We ran r2SCAN with HSE06 band edges on a fluorine vacancy in RbNa2TmF6 (space group R3) (9b lattice site, (x, y, z) = (0.01, 0.34, 0.13), growth limit where this defect forms most easily) and found that its formation energy with Fermi level in mid gap is -1.87 eV.
We ran r2SCAN with HSE06 band edges on O vacancy in Cd2BeO3 (space group Cmc21) (site 4a at 0 0.41 0.16, in the growth that favours it most) (remark: further charges may be stable) and found that its formation energy with Fermi level in mid gap is -0.53 eV.
When a nitrogen substitutional on sulfur in Ag2CdSnSe3S (space group Cm) (at the chemical potential limit most favorable to the defect) is calculated with r2SCAN+rVV10 with HSE06 band edges (remark: further charges may be stable), the formation energy with Fermi level in mid gap is 3.59 eV.
We ran r2SCAN with HSE06 band edges on Mg on Al's site in Al2S3 (space group I41/amd) (site 8e at 0 0.25 0.2, in the growth that favours it most) (remark: further charges may be stable) and found that its formation energy with Fermi level in mid gap is 0.16 eV.
When a lithium substitutional on strontium in Sr2MgSb2 (space group Cmc2_1) (4a site, fractional coordinates 0, 0.03, 0, growth limit where the defect forms most readily) is calculated with r2SCAN+rVV10 with HSE06 band edges, the formation energy with Fermi level in mid gap is 0.84 eV.
When a phosphorus vacancy in pyrite-type PtP2 (at the chemical potential limit most favorable to the defect) is calculated with r2SCAN with HSE06 band edges, the formation energy with Fermi level in mid gap is 2.90 eV.
We ran r2SCAN with HSE06 band edges on Cl on S's site in LaPS (space group Pnma) (site 4c at 0.01 0.25 0.31, in the growth that favours it most) (remark: further charges may be stable) and found that its formation energy with Fermi level in mid gap is -0.35 eV.
When a germanium-on-magnesium antisite in MgGeN2 (space group Cm) (Wyckoff position 2a at (0, 0, 0), chemical potentials set by the host's decomposition phases) is calculated with r2SCAN with HSE06 band edges (remark: further charges may be stable), the formation energy with Fermi level in mid gap is 1.03 eV.